DFT results

## Cu2Al3 in No. 164, 0.2 at.% excess Al
r²SCAN + dilute-defect thermodynamics results
remark: this method missed its lab check on diffusion in compounds; a lower path may exist
apparent activation energy for diffusion parallel to c by the Cu vacancy mechanism at 300 °C, formation and migration energies combined: 2.22 eV
total effective activation energy Qc for diffusion parallel to the c axis by the Al antisite/vacancy defect pair at 300 °C, sum of formation and migration terms: 3.01 eV
total effective activation energy Qc for diffusion parallel to the c axis by the Cu antisite/vacancy defect pair at 300 °C, sum of formation and migration terms: 1.94 eV
effective Ea of diffusion by the divacancy mechanism at 300 °C, c direction, sum of formation and migration energies: 1.48 eV
effective activation energy of Cu interstitial diffusion along the c axis at 300 °C (formation + migration): 2.45 eV